First-principles data

Formula & Space group & Functional & Remark & Formation energy [eV/atom] \\
\hline
Pt$_2$Pd$_2$GeSi$_3$ & Pm, #6 & PBEsol & - & -0.63 \\
Cd$_5$PbS$_3$Se$_3$ & P3m1, #156 & r2SCAN+D3(BJ) & - & -0.70 \\
Cs$_5$KBi$_2$ & P$\bar{6}$m2, #187 & LAK & doubtful: it includes the strain energy of another functional's geometry & -0.44 \\
HfMnGa & I4mm & HSE06 & doubtful: it includes the strain energy of another functional's geometry & 0.32 \\